DFT results

- TiW2 [Fmmm]: r2SCAN meta-GGA volume 16.0 Å³/atom
- CaPb2Cl6 [P42/mnm]: r2SCAN shifted to the HSE06 gap + spin-orbit coupling refractive index at 589 nm (across c) 1.97, refractive index at 589 nm (along c) 2.02
- RbBrF6 [R-3]: r2SCAN meta-GGA nearest neighbours (Br–F) 1.88 Å, nearest neighbours (Rb–F) 2.97 Å
- C18H13Br [P-1]: r2SCAN+rVV10 gap slope with pressure -160 meV/GPa, calculated gap slope with log volume 1.73 eV, calculated least direct gap slope with log volume 1.48 eV, hydrostatic bulk modulus 10.8 GPa
- Tl2CrZr2S6 [C2/m]: r2SCAN meta-GGA volume 24.5 Å³/atom
- SmBi2O4I [P4/mmm]: HSE06 hybrid DFT (remark: 4f levels left out) calculated least direct gap 2.57 eV
- BaCu2As2 [I4/mmm]: r2SCAN meta-GGA field gradient Vzz (Ba) -0.24 ×10²¹ V/m², field gradient's asymmetry (Ba) 0.00, quadrupole coupling size (Ba) 1.35 MHz, highest NQR line (Ba) 0.677 MHz, field gradient Vzz (Cu) 0.64 ×10²¹ V/m², field gradient's asymmetry (Cu) 0.00
- Ag4ZnGa [Pmm2]: r2SCAN meta-GGA states at the Fermi level per eV per atom of its element (Ag 4d) 0.037, states at the Fermi level per eV per atom of its element (Zn 3d) 0.004, states at the Fermi level per eV per atom of its element (Ga 4s) 0.074, states at the Fermi level per eV per atom of its element (Ga 4p) 0.35